{"formula": "LaYRh2In4", "sg": "Amm2", "case": "1 + 1 superlattice", "xc": "vdW-DF-cx", "density of states within about 0.4 eV of the Fermi energy [states/eV per atom]": 0.516}
{"formula": "cadmium(II) selenide", "sg": "P6₃/mmc, no. 194", "xc": "WC", "density of states within about 0.4 eV of the Fermi energy [states/eV per atom]": 0.136}
{"formula": "Pd-Ag-Au compound PdAg₂Au₂", "sg": "Pmmn, no. 59", "case": "2:2 superlattice", "xc": "DFT-PBEsol", "remark": "doubtful", "density of states within about 0.4 eV of the Fermi energy [states/eV per atom]": 0.306}
{"formula": "Sr₂Cu₂AlGaN₂", "sg": "P4mm, no. 99", "case": "1:1 superlattice", "xc": "DFT-PBEsol", "density of states within about 0.4 eV of the Fermi energy [states/eV per atom]": 0.305}
{"formula": "BaAg₂ZnGe (barium silver zinc germanide)", "sg": "Imm2, no. 44", "xc": "DFT-r2SCAN", "density of states within about 0.4 eV of the Fermi energy [states/eV per atom]": 0.330}
{"formula": "Zr-Pd-Ga compound ZrPd₂Ga", "sg": "P6₃/mmc, no. 194", "xc": "DFT (LDA)", "density of states within about 0.4 eV of the Fermi energy [states/eV per atom]": 0.574}
{"formula": "BaSrZn₂Si₂ (barium strontium zinc silicide)", "sg": "P4mm, no. 99", "xc": "MN15-L", "density of states within about 0.4 eV of the Fermi energy [states/eV per atom]": 0.174}
{"formula": "trigonal barium silicide", "xc": "DFT-HSE06", "density of states within about 0.4 eV of the Fermi energy [states/eV per atom]": 0.233}
{"formula": "ZrTiMo₂Mg₂C₂", "sg": "P3m1, no. 156", "case": "2:2 superlattice", "xc": "DFT-PBEsol", "density of states within about 0.4 eV of the Fermi energy [states/eV per atom]": 0.690}
{"formula": "Mo-W-Ni compound MoWNi₆", "sg": "P4/mmm, no. 123", "case": "1:1 superlattice", "xc": "DFT-PBEsol", "density of states within about 0.4 eV of the Fermi energy [states/eV per atom]": 1.532}
{"formula": "Gd-Sc-Cu compound GdScCu₄", "sg": "Pmna, no. 53", "case": "2:2 superlattice", "xc": "DFT-r2SCAN", "density of states within about 0.4 eV of the Fermi energy [states/eV per atom]": 0.654, "DOS spin polarization near EF [%]": 2.35, "largest on-site spin moment [Bohr magnetons]": 7.177}
{"formula": "BaSrMg₂Si₂ (barium strontium magnesium silicide)", "sg": "P4mm, no. 99", "xc": "DFT-r2SCAN", "density of states within about 0.4 eV of the Fermi energy [states/eV per atom]": 0.098}